We ran r²SCAN+rVV10 on PdNiO₄ (space group P2/c, no. 13) and found that its mass per unit volume is 6.01 g/cm^3 and its E_coh is 4.14 eV/atom. We ran r2SCAN on Ag₃PS₄ (space group Pmn2₁, no. 31) and found that its mass per unit volume is 4.67 g/cm^3, its decomposition energy ΔEd (compound minus competing phases) is -21 meV per atom and its E_coh is 3.24 eV/atom. When Y₂O₆S (space group I-42m, no. 121) is calculated with r2SCAN, the mass per unit volume is 4.45 g/cm^3, the decomposition energy ΔEd (compound minus competing phases) is 61 meV per atom and the E_coh is 6.03 eV/atom. When VCsTeO₅ (space group P2₁/c, no. 14) is calculated with r2SCAN, the mass per unit volume is 3.95 g/cm^3, the decomposition energy ΔEd (compound minus competing phases) is -2 meV per atom and the E_coh is 4.72 eV/atom. We ran r²SCAN+rVV10 on spinel Al₂MgS₄ and found that its mass per unit volume is 2.62 g/cm^3, its decomposition energy ΔEd (compound minus competing phases) is 17 meV per atom and its E_coh is 4.48 eV/atom. When Rh₂KP₂ (space group I4/mmm, no. 139) is calculated with r²SCAN+rVV10, the mass per unit volume is 5.21 g/cm^3, the decomposition energy ΔEd (compound minus competing phases) is -100 meV per atom, the E_coh is 4.76 eV/atom and the total DOS at the Fermi energy is 0.26 per eV per atom. We ran r²SCAN+rVV10 on YNa₃Br₆ (space group Fddd, no. 70) and found that its mass per unit volume is 3.52 g/cm^3, its decomposition energy ΔEd (compound minus competing phases) is 6 meV per atom and its E_coh is 3.59 eV/atom. We ran r2SCAN on Hf₂O (space group P-3m1, no. 164) and found that its mass per unit volume is 13.49 g/cm^3, its E_coh is 7.04 eV/atom and its total DOS at the Fermi energy is 0.214 per eV per atom.